Computed values

When La2Cr2C3 [C2/m] is calculated with DFT-r2SCAN, the modulus of the chromium nuclear quadrupole coupling e²Qq/h is 16.4 MHz and the highest pure quadrupole resonance frequency of chromium is 8.95 MHz.
When Sr2GeSbTe5 [Cmc21] is calculated with r2SCAN+rVV10, the modulus of the antimony nuclear quadrupole coupling e²Qq/h is 95.2 MHz and the highest pure quadrupole resonance frequency of antimony is 28.0 MHz.
We ran DFT-r2SCAN on Cu2GaSe2S [#9] and found that its modulus of the sulfur nuclear quadrupole coupling e²Qq/h is 9.25 MHz and its highest pure quadrupole resonance frequency of sulfur is 4.65 MHz.
When InZrTe2 [P-3m1] is calculated with r2SCAN+rVV10, the modulus of the zirconium nuclear quadrupole coupling e²Qq/h is 14.3 MHz, the highest pure quadrupole resonance frequency of zirconium is 4.28 MHz, the principal EFG component Vzz at the Te site is 8.33 ×10²¹ V/m² and the (Vxx − Vyy)/Vzz at the Te site is 0.00.
When Na2CaCuF6 [P21/c] is calculated with r2SCAN+U, the modulus of the calcium nuclear quadrupole coupling e²Qq/h is 2.16 MHz, the highest pure quadrupole resonance frequency of calcium is 0.426 MHz, the principal EFG component Vzz at the Cu site is -25.5 ×10²¹ V/m², the (Vxx − Vyy)/Vzz at the Cu site is 0.03, the modulus of the copper nuclear quadrupole coupling e²Qq/h is 136 MHz and the highest pure quadrupole resonance frequency of copper is 67.8 MHz.
When C13H18ClNO [#2] is calculated with r2SCAN+rVV10, the modulus of the nitrogen nuclear quadrupole coupling e²Qq/h is 6.64 MHz, the highest pure quadrupole resonance frequency of nitrogen is 6.11 MHz, the principal EFG component Vzz at the Cl site is 50.6 ×10²¹ V/m², the (Vxx − Vyy)/Vzz at the Cl site is 0.02, the modulus of the chlorine nuclear quadrupole coupling e²Qq/h is 100 MHz and the highest pure quadrupole resonance frequency of chlorine is 50.0 MHz.
When CaScPt2 [#123] is calculated with DFT-r2SCAN, the modulus of the scandium nuclear quadrupole coupling e²Qq/h is 4.83 MHz and the highest pure quadrupole resonance frequency of scandium is 1.03 MHz.
When Cu2CmO4 [I41/a] is calculated with r2SCAN+U, the modulus of the oxygen nuclear quadrupole coupling e²Qq/h is 6.00 MHz and the highest pure quadrupole resonance frequency of oxygen is 1.69 MHz.
When EuMn(CO3)2 [R-3] is calculated with r2SCAN+U, the modulus of the manganese nuclear quadrupole coupling e²Qq/h is 4.28 MHz, the highest pure quadrupole resonance frequency of manganese is 1.29 MHz, the principal EFG component Vzz at the C site is 2.85 ×10²¹ V/m², the (Vxx − Vyy)/Vzz at the C site is 0.00, the principal EFG component Vzz at the O site is 12.2 ×10²¹ V/m² and the (Vxx − Vyy)/Vzz at the O site is 0.95.
We ran DFT-r2SCAN on Ca2ZrPt4Ga3 [#115] and found that its modulus of the zirconium nuclear quadrupole coupling e²Qq/h is 18.3 MHz and its highest pure quadrupole resonance frequency of zirconium is 5.50 MHz.
We ran r2SCAN+rVV10 on Ge2AsTe4 [#12] and found that its modulus of the arsenic nuclear quadrupole coupling e²Qq/h is 19.7 MHz and its highest pure quadrupole resonance frequency of arsenic is 11.2 MHz.
When NiPdAl2 [#123] is calculated with DFT-r2SCAN, the modulus of the palladium nuclear quadrupole coupling e²Qq/h is 24.4 MHz, the highest pure quadrupole resonance frequency of palladium is 7.32 MHz, the principal EFG component Vzz at the Al site is -0.05 ×10²¹ V/m², the (Vxx − Vyy)/Vzz at the Al site is 0.04, the modulus of the aluminum nuclear quadrupole coupling e²Qq/h is 0.174 MHz and the highest pure quadrupole resonance frequency of aluminum is 0.052 MHz.